Simulation summary

## BaCoP₂O₇ (P-1, #2), neutral phosphorus-site vacancy (VP), Wyckoff position 2i (0.29, 0.69, 0.9), P-rich limit
r²SCAN+U results
formation energy E_f: 11.30 eV

## CeB₂C₂ (P4/mbm, #127), neutral boron-site vacancy (VB), boron-rich environment
r2SCAN meta-GGA results
formation energy E_f: 2.76 eV

## Sc2Pt3Si2 (Pbam), neutral Si vacancy, Si-rich
r2SCAN meta-GGA results
formation energy E_f: 2.74 eV

## MgFe₂(PO₄)₂ (P1, #1), neutral magnesium-site vacancy (VMg), magnesium-rich environment
r²SCAN+U results
formation energy E_f: 5.51 eV

## La₂Ni₂O₅ (C2/c, #15), neutral oxygen-site vacancy (VO), 8f (0.23, 0.04, 0.98), under oxygen-rich growth conditions
r²SCAN+U results
formation energy E_f: 4.51 eV

## ordered Zr₀.₅Ti₀.₅N (P4/mmm, #123), neutral titanium-site vacancy (VTi), titanium-rich environment
r2SCAN meta-GGA results
formation energy E_f: 2.05 eV

## C₁₀H₁₂Cl₂CuN₄O₂ (P-1, #2), neutral carbon-site vacancy (VC), Wyckoff position 2i (0.08, 0.16, 0.7), C-rich limit
r²SCAN+rVV10 results
formation energy E_f: -0.40 eV

## LaNiSn (Pnma, #62), neutral lanthanum-site vacancy (VLa), lanthanum-rich environment
r2SCAN meta-GGA results
formation energy E_f: 2.91 eV

## NiPdAs (P-62m, #189), neutral nickel-site vacancy (VNi), nickel-rich environment
r2SCAN meta-GGA results
formation energy E_f: 0.39 eV

## ZnNiCr₄S₈ (F-43m, #216), neutral zinc-site vacancy (VZn), zinc-rich environment
r2SCAN meta-GGA results
formation energy E_f: 2.91 eV

## Ag2In2GeS6 (Cc), neutral Ag vacancy, site 4a at 0 0.09 0, Ag-rich
r2SCAN meta-GGA results
formation energy E_f: 1.27 eV

## sulvanite Cu3NbSe4 (P-43m), neutral Se vacancy, Se-rich
r2SCAN meta-GGA results
formation energy E_f: 4.04 eV

## B19 WIr, neutral iridium-site vacancy (VIr), iridium-rich environment
r2SCAN meta-GGA results
formation energy E_f: 3.87 eV

## Na2SrCd2 (I4/mmm), neutral Cd vacancy, Cd-rich
r2SCAN meta-GGA results
formation energy E_f: 0.54 eV

## EuAuIn (Pnma, #62), neutral gold-site vacancy (VAu), gold-rich environment
r2SCAN meta-GGA results
formation energy E_f: 1.88 eV

## Sc5Si3 (P63/mcm), neutral Si vacancy, Si-rich
r2SCAN meta-GGA results
formation energy E_f: 3.18 eV